Computed values

monoclinic HfO2 (P21/c), Ag on Hf's site, charge -2, spin 1/2, about C1 symmetry, nucleus: Hf with 7 O at 1.97 to 2.25 Å, 3.82 Å from the atom with the most spin; DFT-HSE06 (remark: hardly checked against measurements for such a metal; the isotropic part lacks core polarization); ¹⁷⁷Hf HFC principal value A_ii (lowest in magnitude) 5.17 MHz; ¹⁷⁷Hf principal hyperfine coupling constant (middle by magnitude) 5.36 MHz; largest-magnitude principal value of the ¹⁷⁷Hf hyperfine tensor 8.14 MHz
aqueous cleavage of the Si-Si bond of SiF3-SiH2PH2 (a cluster model of phosphorus-doped silicon) by water, 3 further explicit waters, in pure water, associative path; r2SCAN-D4/SMD//B3LYP-D4 (remark: this method missed its lab check); Gibbs free energy of association of the separated reactants into the reactant complex at 25 °C 18.3 kJ mol⁻¹; ΔG‡(TS1) vs. separated reactants (Si–O formation + H transfer, 25 °C) 45.3 kJ mol⁻¹; Gibbs free energy of the intermediate (adduct) relative to the separated reactants at 25 °C 5.2 kJ mol⁻¹; G_rel(TS2) for Si-Si scission and H transfer (T = 25 °C, isolated reactants = 0) 81.8 kJ mol⁻¹; G_rel of the product complex (25 °C, reference: infinitely separated reactants) -92.2 kJ mol⁻¹
near-surface N out-diffusion in Mo(100), the most weakly bound atom of an adsorbed layer of 5.0 N atoms/nm² (4 per cell), with the others left on the surface, from its most stable site up to 2.15 Å deep to that on the surface; r2SCAN+rVV10 + harmonic transition-state theory on rescaled rev-vdW-DF2 geometries and vibrations (remark: not checked against measurements); log₁₀[k(200 °C)/s⁻¹] 11.7; log₁₀[k(300 °C)/s⁻¹] 11.9; log₁₀[k(400 °C)/s⁻¹] 12.1
amorphous In-Ga-Zn oxide (In:Ga:Zn = 2:1:3), O atom (bonded to 2 Ga and 1 Zn; 3.36 Å from the defect) at interstitial H (charge -1; as a hydroxyl; nearest metals Zn at 2.3 Å, Zn at 2.3 Å, Zn at 2.5 Å, Zn at 2.6 Å and Zn at 2.8 Å); DFT-r2SCAN (remark: such values missed their lab check; a learned potential made the glass; metals trap two of the electrons, and in HSE06 such forms are almost never as stable as charge +1; includes a lasting rearrangement of the glass); oxygen-17 quadrupolar coupling C_Q 4.91 MHz; asymmetry parameter η of the electric field gradient tensor 0.42
wurtzite ZnO (P63mc), In on Zn's site next to a vacancy of O, net spin 0 μB at charge +3 and 1 μB at charge +2, in a metastable form at charge +3; r2SCAN + one-dimensional multiphonon theory with HSE06 coupling (remark: one charge is never the lowest (negative U); the pair isn't bound at some charges; one charge would lose its carrier to a band; from an extrapolated curve; near or past the s-wave limit, so it only shows fast capture; such values missed their lab check badly, and real capture can be far faster); direct multiphonon electron capture cross-section at 300 K, charge state +3 5.8e-13 cm²
bare anatase TiO2(101), N atom (bonded to 2 C and Si, and to Ti of the surface; one of 2 alike) of intact adsorbed SiH(NMe2)3, coverage 0.86 per nm²; r2SCAN ΔSCF on r2SCAN+rVV10 geometries (remark: its lab check passed, but had no case like this; at best metastable, as a reacted form is lower); BE(N 1s) relative to E_vac of the surface prior to adsorption (single-line experimental calibration) 404.60 eV
3C-carborundum, gallium-for-silicon substitution, 3C polytype, charge 0, spin 1/2, about C3v symmetry, nucleus: Si with 4 C at 1.86 to 1.90 Å, 1.86 Å from the atom with the most spin, mean of 3 alike; r2SCAN on HSE06 geometries; spin-up minus spin-down electron count in the atom's Voronoi cell 0.002 electrons
h-boron nitride, nitrogen on the boron site, at the measured lattice, charge -1, spin 1/2, about Cs symmetry, nucleus: N with 2 N at 1.42 Å, part of the defect and with the most spin; DFT-HSE06 (remark: a lower, rearranged state exists); ¹⁴N isotropic hyperfine coupling constant 53.5 MHz; dipolar hyperfine coupling T of ¹⁴N (A∥ = A_iso + 2T) 37.9 MHz; e²Qq/h (¹⁴N) 4.87 MHz; η_Q 0.13; spin-up minus spin-down electron count in the atom's Voronoi cell 0.616 electrons; integrated s spin density inside the atomic PAW sphere 0.026 electrons
amorphous In-Ga-Zn oxide (In:Ga:Zn = 10:1:1), O atom (bonded to 3 In at 2.03 to 2.12 Å), defect-free, quenched sample 5; HSE06 on r2SCAN geometries (remark: such values missed their lab check; a learned potential made the glass); oxygen-17 quadrupolar coupling C_Q 4.90 MHz
Mn in place of one Ru atom 4.4 Å below the Ru(10-11) surface; BEEF-vdW on rescaled rev-vdW-DF2 geometries (remark: the same calculation in rev-vdW-DF2 missed its lab check on pure metals); E_f(Mn_Ru) referenced to a free Mn atom and solid Ru -3.31 eV
the reaction Al(CH3)2Cl* → Al(CH3)2* + Cl* on Al/Ir-terminated IrAl(110) precovered with 15.6 Ir per nm², 1.02 nm² cell; r2SCAN+rVV10//rev-vdW-DF2 (remark: the same calculation in rev-vdW-DF2 missed its lab check on clean surfaces' barriers; the barrier may be far too high, as the path may not begin at the reactant's lowest pose); E_TS relative to the gas-phase reactant -2.27 eV
rhombohedral lanthanum aluminum oxide (R-3c, rhombohedral), rhenium-for-aluminum substitution; DFT-HSE06; shortest Re–O separation, defect charge +4 1.85 Å; off-centre displacement of the Re atom at charge +4 0.00 Å; shortest Re–O separation, defect charge +3 1.85 Å; off-centre displacement of the Re atom at charge +3 0.00 Å; shortest Re–O separation, defect charge +2 1.91 Å; off-centre displacement of the Re atom at charge +2 0.00 Å